According to HSEsol, Nb4Co4SiGe3 in P-43m, no. 215 (remark: doubtful) has a directional harmonic mean hole mass ⟨1/m_h*⟩⁻¹ of 0.576 mₑ.
According to HSE06 hybrid DFT, Ba2Bi5As in Cm, no. 8 (remark: doubtful: it includes the strain energy of another functional's geometry) has a mixing enthalpy with respect to C2/m BaAs3 and C2/m BaBi3 of 35.35 meV per atom.
According to MS0, the (10-10) face of Ti3In3Al2 in P-62m, no. 189 (6.4-Å-thick slab) has an average DOS within approximately ±0.2 eV of the Fermi level of 0.803 states/eV per atom.
At the HISS level, Nb3Ru4Ga in R-3m, no. 166 shows an average DOS within approximately ±0.4 eV of the Fermi level of 0.526 states/eV per atom.
According to PET-MAD-S 1.6 (machine-learned potential), Al2S3 (aluminum sulfide) in R-3c, no. 167 has an elastic tensor component C44 of 51.40 GPa, a ν (Hill average) of 0.274, a longitudinal wave velocity of the polycrystalline aggregate of 7.986 km/s, an aggregate shear-wave velocity V_S of 4.454 km/s and a Debye temperature from elastic constants of 571.0 K.
At the r2SCAN meta-GGA level, O substituting for B (6-fold site) in ZrIr3B4 in P63/m (1 in 16) shows a substitution energy of 0.43 eV.
According to HSE06 hybrid DFT, Te_Cl (site 2 of 2) in Fr2TaOCl5 in I4mm, no. 107 (1 in every 20 substituted) has a unit-cell parameter a of 7.432 Å, a c-axis lattice parameter of 11.18 Å, a mean distance between the dopant and the closest atom of 2.751 Å and a relative change in volume per atom of 2.779 %.
According to DFT (PBEsol), a neutral Sn vacancy (8-fold site) in La2Pt4AuSn3 in P-4m2 (30-atom cell) has an average outward breathing displacement of the defect's nearest neighbours of 0.003 Å and a maximum change in position of a host atom of 0.150 Å.
According to HSE06 hybrid DFT, Sn_V in scheelite-type lutetium orthovanadate (1 in every 4 substituted) has a computed widest gap in the density of states around E_F of 3.488 eV, a computed HOMO-LUMO gap of 0.053 eV, a total spin magnetic moment of the cell of 1 Bohr magnetons and a maximum local spin moment of 0.272 Bohr magnetons. When undoped LuVO4 (I41/amd) is measured, the band gap is 3.8 eV (single crystal).
At the r2SCAN+D3(BJ) level, CsScCdCl6 in P312, no. 149 shows a computed widest gap in the density of states around E_F of 4.205 eV and a computed HOMO-LUMO gap of 4.205 eV.
According to PET-MAD-S 1.6 (machine-learned potential), Pb_Ga in Zr2InGa2 in P4/mbm, no. 127 (1 in every 12 substituted) has a substitution energy of 1.78 eV.
According to DFT (PBEsol), ZrMnZn4 in F-43m, no. 216 has a mean atomic volume of 14.3 Å^3/atom.